With r2SCAN with spin-orbit coupling, we obtain for monoclinic TeBr$_2$ [P2$_1$/c] a spin splitting at the valence edge in r2SCAN of 0.000 meV, a Rashba coefficient of the valence edge in r2SCAN of 0.00 eV Å, a spin splitting at the conduction edge in r2SCAN of 0.000 meV, a Rashba coefficient of the conduction edge in r2SCAN of 0.00 eV Å and a valley splitting of the valence edge in r2SCAN of 0.000 meV.
With r2SCAN+U+rVV10, we obtain for orthorhombic CoCr$_2$Br$_6$ [Pnnm] an energy of formation of -0.83 eV/atom.
Measurements on NaNiF3 (perovskite, Pnma) find an ordered moment of 2.2 μB (for Ni, neutron diffraction). Measurements on NaNiF3 (phase not stated) find a saturation moment per atom of 0.0118 μB (in a saturating field, 77 K, weak ferromagnetic moment of canted antiferromagnet). With r2SCAN+U, we obtain for cubic NaNiF$_3$ [Pm$\bar{3}$m] a largest atomic moment of 1.72 μB, a magnetisation of 0.00 T and a lead of parallel spins over the best other order of -84 meV per magnetic atom.
Calculations on monoclinic Ba$_4$Nb$_2$O$_9$ [Cm] with r²SCAN yield a shear modulus of 32 GPa and a Young's modulus of 84 GPa.
With GGA-PBE, we obtain for orthorhombic K$_2$Be$_3$S$_4$ [C222] a volume of 19.1 Å³/atom.
Calculations on hexagonal NaCoSnO$_4$ [P$\bar{6}$] with r²SCAN yield a net moment of 0.00 μB/atom.
Calculations on monoclinic Sc$_2$Ir$_3$Si$_5$ [C2/c] with the learned potential PET-MAD yield a height above the crystal of the lowest other structure found, in a learned potential at its own relaxed structures of 83 meV per atom.
Calculations on orthorhombic Pb$_2$FeNbO$_6$ [Amm2] with r2SCAN+U yield a volume of 13.2 Å³/atom.
With GGA-PBEsol, we obtain for tetragonal Ra$_2$SrTeO$_6$ [I4/m] a net moment of 0.00 μB/atom.
Calculations on orthorhombic TaCI [Pmmn] with r2SCAN+rVV10 yield a density of 7.77 g/cm³, a cohesive energy of 6.19 eV/atom and a states at Fermi level of 0.007 per eV per atom.
With r²SCAN, we obtain for rhombohedral Pb$_4$Cu$_3$MnO$_{12}$ [R3] a largest atomic moment of 2.52 μB, a magnetisation of 0.00 T and a lead of parallel spins over the best other order of -4 meV per magnetic atom.
With r²SCAN, we obtain for Sc2In3 [P4/m] a density of 6.39 g/cm³, an energy above competing phases of 19 meV/atom, a cohesive energy of 3.53 eV/atom and a states at Fermi level of 0.66 per eV per atom.